RuNbO4(100) slab (space group Cmmm), 13.0 Å film by DFT-PBEsol => electronic density of states near the Fermi level (within about 0.2 eV) 0.710 states/eV per atom
MoSiC2(11-20) slab (space group P3m1), 9.4 Å film by vdW-DF => electronic density of states near the Fermi level (within about 0.2 eV) 0.405 states/eV per atom
antifluorite dimagnesium stannide by DFT-PBE => electronic density of states near the Fermi level (within about 0.2 eV) 0.090 states/eV per atom
Co2NiSi6(100) slab (space group Immm), 7.5 Å film by DFT-PBE => electronic density of states near the Fermi level (within about 0.2 eV) 0.516 states/eV per atom
Nb2CP (space group P63/mmc), (11-20) surface, 4.9 Å film by DFT-r2SCAN => electronic density of states near the Fermi level (within about 0.2 eV) 0.484 states/eV per atom
In2BAs3 (space group P3m1) by PBEsol+D3 => electronic density of states near the Fermi level (within about 0.2 eV) 0.063 states/eV per atom
Ta2NbSi6(001) slab (space group C222), 19.8 Å film by DFT-PBEsol => electronic density of states near the Fermi level (within about 0.2 eV) 0.584 states/eV per atom
tetragonal iron hemiboride(101) slab (space group I4/mcm), 6.4 Å film by r2SCAN+rVV10 => electronic density of states near the Fermi level (within about 0.2 eV) 0.408 states/eV per atom, spin polarization near E_F -25.62 %, largest atomic spin magnetic moment 2.801 μB
Mg5In(10-10) slab (space group P-62m), 9.6 Å film by DFT-r2SCAN (remark: doubtful) => electronic density of states near the Fermi level (within about 0.2 eV) 0.506 states/eV per atom
BeTa2 (space group I4/mcm) by DFT-PBEsol => electronic density of states near the Fermi level (within about 0.2 eV) 0.699 states/eV per atom
1T-NiTe2 (space group P-3m1) by DFT-PBE => electronic density of states near the Fermi level (within about 0.2 eV) 0.562 states/eV per atom, average electron speed at the Fermi level 5.629 10⁵ m/s
FeTi2S4(001) slab (space group C2/m), 15.2 Å film by DFT-PBEsol (remark: doubtful) => electronic density of states near the Fermi level (within about 0.2 eV) 0.489 states/eV per atom